{"formula": "La3MnPd12", "sg": "P4/mmm", "xc": "DFT (r2SCAN)", "d(log moment)/d(log volume)": 0.20, "incompressibility K [GPa]": 125}
{"formula": "GaSrY", "sg": "Cmcm", "xc": "DFT (r2SCAN)", "d(log moment)/d(log volume)": 1.51, "incompressibility K [GPa]": 25.8}
{"formula": "AlB2FeMn", "sg": "Amm2", "xc": "DFT (r2SCAN)", "d(log moment)/d(log volume)": 2.23, "incompressibility K [GPa]": 191}
{"formula": "Co4Mn", "sg": "I4/m", "xc": "DFT (r2SCAN)", "d(log moment)/d(log volume)": 0.48, "incompressibility K [GPa]": 174}
{"formula": "F7LaMn", "sg": "P21/c", "xc": "r2SCAN+U", "d(log moment)/d(log volume)": 0.06, "incompressibility K [GPa]": 38.1}
{"formula": "NbVAl", "sg": "Imma", "xc": "DFT (r2SCAN)", "d(log moment)/d(log volume)": 7.58, "incompressibility K [GPa]": 152}
{"formula": "FeSi3Tm3", "sg": "C2/m", "xc": "DFT (r2SCAN)", "remark": "4f moments left out", "d(log moment)/d(log volume)": 1.25, "incompressibility K [GPa]": 100}
{"formula": "Cr2Pd9Sn", "sg": "P4/mmm", "xc": "DFT (r2SCAN)", "d(log moment)/d(log volume)": 0.57, "incompressibility K [GPa]": 168}
{"formula": "CoMn5", "sg": "Cmmm", "xc": "DFT (r2SCAN)", "d(log moment)/d(log volume)": 0.68, "incompressibility K [GPa]": 93.5}
{"formula": "Cu3GeF8", "sg": "C222", "xc": "DFT (r2SCAN)", "d(log moment)/d(log volume)": -0.02, "incompressibility K [GPa]": 41.0}
{"formula": "Al2Hf3N", "sg": "P4132", "xc": "DFT (r2SCAN)", "d(log moment)/d(log volume)": -1.81, "incompressibility K [GPa]": 159}
{"formula": "Co5Ni2", "sg": "C2/m", "xc": "DFT (r2SCAN)", "d(log moment)/d(log volume)": 0.45, "incompressibility K [GPa]": 222}